{"compound": "TlLi₃", "space_group": "Fm3̄m, no. 225", "system": "Sn-on-Tl substitution, 1 out of 8", "method": "PBEsol", "density of states within about 0.4 eV of the Fermi level [states/eV per atom]": 0.377}
{"compound": "Ga₅IrTi", "space_group": "P4/mmm, no. 123", "system": "Si-on-Ga substitution (11-fold site), x_Si = 5%", "method": "rev-vdW-DF2", "density of states within about 0.4 eV of the Fermi level [states/eV per atom]": 0.472}
{"compound": "In₂Sc₆N", "space_group": "Fm3̄m, no. 225", "system": "neutral Sc vacancy, supercell size: 36 atoms", "method": "PBEsol", "density of states within about 0.4 eV of the Fermi level [states/eV per atom]": 0.850}
{"compound": "AlCu₃", "space_group": "P3m1, no. 156", "method": "LDA", "density of states within about 0.4 eV of the Fermi level [states/eV per atom]": 0.304}
{"compound": "Cu₅Co₆Ru", "space_group": "Pm, no. 6", "system": "neutral Cu vacancy (next to 4 Co and 8 Cu), supercell size: 48 atoms", "method": "r²SCAN", "density of states within about 0.4 eV of the Fermi level [states/eV per atom]": 0.738, "spin polarisation near the Fermi level [%]": -52.06, "net spin moment of the cell [μB]": 45.8, "largest spin moment on one atom [μB]": 1.981}
{"compound": "WNbSe₃Te", "space_group": "P3m1, no. 156", "method": "rVV10", "density of states within about 0.4 eV of the Fermi level [states/eV per atom]": 0.522}
{"compound": "Al₂Mn", "space_group": "Fddd, no. 70", "system": "Si-on-Al substitution, x_Si = 25%", "method": "HISS", "remark": "doubtful: the cells may differ in a second way, such as a distortion that only some of them made, so their differences needn't come from the stated change", "density of states within about 0.4 eV of the Fermi level [states/eV per atom]": 0.386, "spin polarisation near the Fermi level [%]": -24.22, "net spin moment of the cell [μB]": 7.426, "largest spin moment on one atom [μB]": 4.141}
{"compound": "Cu₄LaP₃", "space_group": "P4/mmm, no. 123", "system": "neutral Cu vacancy, supercell size: 32 atoms", "method": "PBEsol", "density of states within about 0.4 eV of the Fermi level [states/eV per atom]": 0.365}